Compound & Space group & Case & Theory & Remark & Substitution energy [eV] \\
\hline
In$_4$NP$_2$As & P1, #1 & ruthenium atom occupying an indium lattice site (RuIn) (site 3 of 4), 1 out of 16 & mBEEF & doubtful: it includes the strain energy of another functional's geometry & 2.09 \\
Au$_4$Pd$_2$Ti & C2/m, #12 & tungsten atom occupying a titanium lattice site (WTi), 1 out of 4 & hybrid DFT (HSE06) & - & 2.94 \\
Mo2AlC & R3m & Nb substituting for Mo (site 2 of 2), 1 in 14 & MACE-MPA-0 (machine-learned potential) & - & -0.82 \\
D022 NbAl3 & I4/mmm & Sb substituting for Al (site 1 of 2), 1 in 27 & r2SCAN+SOC & doubtful: it includes the strain energy of another functional's geometry & 2.28 \\
AlCoIrTi & P4mm, #99 & copper atom occupying an iridium lattice site (CuIr), 1 out of 8 & DFT (r2SCAN) & - & 1.33 \\
GeBi$_2$Te$_4$ & R$\bar{3}$m, #166 & silicon atom occupying a bismuth lattice site (SiBi), 1 out of 8 & rVV10 & - & 1.18 \\
AgBC4N4 & P-43m & Cu substituting for B, 1 in 4 & DFT (PBEsol) & - & 3.92 \\
Bi$_2$Sr$_2$O$_5$ & P2$_1$/m, #11 & germanium atom occupying a bismuth lattice site (GeBi) (site 2 of 2), 1 out of 8 & r2SCAN+D3(BJ)-ATM & doubtful: it includes the strain energy of another functional's geometry & -0.50 \\
FeIrCaGe$_2$ & I$\bar{4}$m2, #119 & copper atom occupying an iron lattice site (CuFe), 1 out of 5 & DFT (PBEsol) & - & -0.10 \\
SrLiBO$_3$ & P2$_1$/c, #14 & germanium atom occupying a boron lattice site (GeB), 1 out of 4 & SevenNet-0 (machine-learned potential) & - & 4.17 \\
MnTe (manganese telluride) & I$\bar{4}$m2, #119 & bismuth atom occupying a tellurium lattice site (BiTe), 1 out of 16 & PET-OMat-S (machine-learned potential) & doubtful & 1.48 \\
Ga$_4$Zn$_3$Ba & P4/mmm, #123 & germanium atom occupying a gallium lattice site (GeGa), 1 out of 16 & hybrid DFT (HSE06) & doubtful: it includes the strain energy of another functional's geometry & 0.10 \\
MoTiB$_4$ & P6/mmm, #191 & oxygen atom occupying a boron lattice site (OB), 1 out of 16 & DFT (PBEsol) & - & 1.10 \\
PdNi6 & I4/mmm & Cd substituting for Pd, 1 in 5 & MACE-MPA-0 (machine-learned potential) & - & 0.16 \\
Ir$_5$ZrP & P4/mmm, #123 & niobium atom occupying a zirconium lattice site (NbZr), 1 out of 4 & PBEsol+SOC & - & 0.29 \\
Al$_5$NbTi$_2$ & I4/mmm, #139 & gallium atom occupying an aluminum lattice site (GaAl) (next to 8 Al and 4 Nb), 1 out of 25 & DFT (PBEsol) & - & 0.03 \\
pyrite-type GeN$_2$ & - & sulfur atom occupying a germanium lattice site (SGe), 1 out of 8 & DFT (PBEsol) & - & 4.02 \\
In$_6$PAs$_2$Sb$_3$ & P1, #1 & gallium atom occupying an indium lattice site (GaIn) (site 5 of 6), 1 out of 12 & rVV10 & doubtful: it includes the strain energy of another functional's geometry & -0.20 \\
AlIn$_7$P$_2$Sb$_6$ & Pm, #6 & hafnium atom occupying an indium lattice site (HfIn) (site 3 of 7), 1 out of 14 & AM05 & doubtful: it includes the strain energy of another functional's geometry & 0.94 \\
BiCd$_2$AcO$_6$ & R3, #146 & gold atom occupying a cadmium lattice site (AuCd) (site 2 of 2), 1 out of 6 & DFT (r2SCAN) & - & 3.33 \\
AlCdSbTe & R3m, #160 & zinc atom occupying a cadmium lattice site (ZnCd), 1 out of 7 & DFT (r2SCAN) & - & -0.03 \\
PtCu3 & Pm-3m & Al substituting for Cu, 1 in 24 & DFT (PBEsol) & - & -1.98 \\
Yb2Pd2In & P4/mbm & Cd substituting for In, 1 in 6 & DFT (PBEsol) & - & 0.30 \\
MgCaAsO$_4$F & C2/c, #15 & sodium atom occupying a calcium lattice site (NaCa), 1 out of 4 & DFT (r2SCAN) & - & 5.81 \\